Calculated properties

Compound; Space group; System; Theory; Calculated smallest valence-to-conduction band gap at the same k-point [eV]
Ag1 F2 H1; R-3m; at 4 GPa; GGA-PBEsol; 1.621
N3 Nb1 Sr2; C2/c; biaxially strained by +2% in the (001) plane; GGA-PBEsol; 2.354